Computed values

With r2SCANh, we obtain for NiSi64 (R-3m, #166) a mass density of 2.39 g cm⁻³ and a formation energy with respect to competing phases of 28 meV atom⁻¹.

With r²SCAN, we obtain for Ti3O4F (C2/m) a mass density of 4.18 g cm⁻³, a formation energy with respect to competing phases of 119 meV atom⁻¹ and a cohesive energy per atom of 6.41 eV per atom.